First-principles data

CsAsH(010) surface in C2/m, thickness t = 8.5 Å; PBEsol; CBM depth below vacuum 2.48 eV
LaBi3 in I4/mmm, (100) surface, 11.8 Å film; r2SCAN+SOC (remark: doubtful: it includes the strain energy of another functional's geometry); surface energy per unit area 0.51 J/m2